titanium chromium oxide TiCr₃O₆ in R3, no. 146 by r²SCAN (remark: doubtful: it includes the strain energy of another functional's geometry) → energy of formation -2.6 eV/atom
TiSSe in P2/m by r2SCAN+rVV10 (remark: doubtful: it includes the strain energy of another functional's geometry) → energy of formation -1.4 eV/atom
Fe3Ni5Zn2 in P4/mmm by PET-OMat-S (machine-learned potential) → energy of formation -0.1 eV/atom
GaAl₂B₃N₆ in P3m1, no. 156 by r²SCAN → energy of formation -0.9 eV/atom
Ga₆P₅As in P3m1, no. 156 by PBE+D3 → energy of formation -0.5 eV/atom
Hf-Mn compound Hf₃Mn in P4/mmm, no. 123 by GGA-PBE → energy of formation 0.0 eV/atom
rubidium calcium chromium arsenide RbCaCr₄As₄ in P4/mmm, no. 123 by GGA-PBE → energy of formation -0.3 eV/atom
B1 titanium monocarbide by r²SCAN → energy of formation -1.0 eV/atom; vs experimental value: formation enthalpy -183.4 kJ/mol (298 K)